Mg₈Cu₂Ag in C2/m, #12
functional: r2SCAN
real part ε1 of the complex permittivity for 633 nm light: -29
Im(ε) at 633 nm: 22

Mo₃Cr₃C in Fd3̄m, #227
functional: r2SCAN + spin-orbit coupling
net spin magnetization: 0.12 T

YbCu3Mn4O12 in Im-3
functional: r2SCAN+U
ΔEf: -1.79 eV atom⁻¹

Zr₃O in P6₃22, #182
functional: r2SCAN
11 component of the elastic stiffness tensor in Voigt notation: 207 GPa
12 component of the elastic stiffness tensor in Voigt notation: 122 GPa
13 component of the elastic stiffness tensor in Voigt notation: 91.6 GPa
33 component of the elastic stiffness tensor in Voigt notation: 245 GPa
44 component of the elastic stiffness tensor in Voigt notation: 79.1 GPa

K3Sr2USe6 in C2/m
functional: r2SCAN+rVV10 shifted to the HSE06 gap
refractive index n for 589 nm light polarised normal to (001): 2.29
refractive index nb at 589 nm: 2.40
refractive index na at 589 nm: 2.40

SrMg₃Ni in Pm3̄m, #221
functional: r2SCAN
interband contribution to ε2 at 0.5 eV: 57
interband contribution to ε2 at 0.75 eV: 15
interband contribution to ε2 at 1 eV: 6.0
interband contribution to ε2 at 1.25 eV: 8.6
interband contribution to ε2 at 1.5 eV: 18
interband contribution to ε2 at 2 eV: 25

In₄Se₃ in Pnnm, #58
functional: r2SCAN+rVV10
avg. Bader charge (In): 0.68 e
avg. Bader charge (Se): -0.90 e

Li2BiIrO6 in R3
functional: r2SCAN
NN Ir–O separation: 1.91 Å
NN Li–O separation: 1.93 Å
NN Bi–O separation: 2.14 Å

Zr₂WIn in P4/mmm, #123
functional: r2SCAN
average Bader volume of Zr: 15.6 Å3
average Bader volume of W: 25.1 Å3
average Bader volume of In: 25.7 Å3

ilmenite-type MnSnO3 in R-3
functional: r2SCAN+U
TN: 28 K
T_MFA: 41 K
paramagnetic Curie temperature θp: -57 K
total magnon bandwidth W_mag: 4.2 meV
max. magnon speed: 1.6 km/s
experimental value: MnSnO3 (corundum, R-3c): Curie-Weiss temperature -190 K (powder, high-pressure phase, fit above 50 K)

Ta₂Ru₃Sn₂ in R3m, #160
functional: HSE06
theoretical min. direct gap: 1.55 eV
theoretical band gap with SOC: 0.84 eV
theoretical smallest direct gap including spin–orbit coupling (SOC): 1.42 eV

KCoRhF6 in P312
functional: r2SCAN+U
spin splitting between the valence band edges: 0.03 eV
CBM offset between the two spin channels: 0.02 eV

C16H13NO3S2 in P21
functional: r2SCAN+rVV10
energy offset between the first and second valence bands: 0.00 eV

MgCuZn₄ in Pmma, #51
functional: r2SCAN
real part ε1 of the complex permittivity for 633 nm light: -14
Im(ε) at 633 nm: 30

RbAsH₂ in Pmmn, #59
functional: r2SCAN
ΔEf: -0.30 eV atom⁻¹

Ti₆GaC₄ in Cmcm, #63
functional: r2SCAN
11 component of the elastic stiffness tensor in Voigt notation: 400 GPa
12 component of the elastic stiffness tensor in Voigt notation: 115 GPa
13 component of the elastic stiffness tensor in Voigt notation: 106 GPa
22 component of the elastic stiffness tensor in Voigt notation: 373 GPa
23 component of the elastic stiffness tensor in Voigt notation: 107 GPa
33 component of the elastic stiffness tensor in Voigt notation: 350 GPa

Sr₂InSnSe₅ in Cmc2₁, #36
functional: HSE06
theoretical bandgap: 0.00 eV

KSbCl6 in C2/c
functional: r2SCAN+rVV10
average Bader volume of K: 20.4 Å3
average Bader volume of Sb: 12.2 Å3
average Bader volume of Cl: 31.7 Å3

Cs2K2TiO4 in I-42m
functional: r2SCAN+rVV10
occupation n_5p per Cs atom: 5.9
VBM-referenced center of mass of the occupied Cs 5p partial DOS: -7.52 eV
occupation n_3p per K atom: 6.0
VBM-referenced center of mass of the occupied K 3p partial DOS: -12.04 eV
occupation n_3d per Ti atom: 2.2
VBM-referenced center of mass of the occupied Ti 3d partial DOS: -1.44 eV

SrFeAgP in P4/nmm, #129
functional: r2SCAN
magnetization M: 0.00 μB per atom

AgCuRhO₄ in Imma, #74
functional: r2SCAN+U
magnetization M: 0.14 μB per atom

FeW₂Cl₁₀ in C2/c, #15
functional: r2SCAN+U+rVV10
volume: 24.3 A^3/atom

FeIrSi in Pnma, #62
functional: r2SCAN
maximum ρλ over the transport axes: 16.8 ×10⁻¹⁶ Ω m²
current spin polarization: 35 %

Sr₃NbO₆ in P2₁/c, #14
functional: r2SCAN
maximum ρλ over the transport axes: 223 ×10⁻¹⁶ Ω m²
current spin polarization: -100 %

RbSeF6 in R-3m
functional: r2SCAN
avg. Bader charge (Rb): 0.94 e
avg. Bader charge (Se): 2.78 e
avg. Bader charge (F): -0.62 e

Ni8GaAs2 in Immm
functional: r2SCAN
occupation n_4s per As atom: 1.6
mean energy of the filled arsenic 4s states measured from the Fermi level: -12.95 eV
occupation n_4p per As atom: 3.8
mean energy of the filled arsenic 4p states measured from the Fermi level: -5.63 eV

CaZn in Pnma, #62
functional: r2SCAN
44 component of the elastic stiffness tensor in Voigt notation: 19.1 GPa
55 component of the elastic stiffness tensor in Voigt notation: 12.1 GPa
66 component of the elastic stiffness tensor in Voigt notation: 27.0 GPa

ScZrMoO₆ in P4₂nm, #102
functional: r2SCAN+U
maximum integrated spin magnetization within an atomic sphere: 0.55 μ_B
stabilization energy of the best altermagnetic state over the best competing magnetic state: -2.3 meV per magnetic atom

ZnNiF₅ in C2/c, #15
functional: HSE06
theoretical bandgap: 3.11 eV

YMgGe in I4/mmm
functional: r2SCAN
avg. Bader charge (Y): 1.58 e
avg. Bader charge (Ge): -2.61 e

Y₃Mg₃PtSi₂ in P6̄2m, #189
functional: r2SCAN
mean ε2 over 800–2500 nm (interband only, no Drude term): 24

ScAgZn₄ in F4̄3m, #216
functional: r2SCAN
wavelength at the reflectance minimum: 460 nm
R at the reflectance dip: 40 %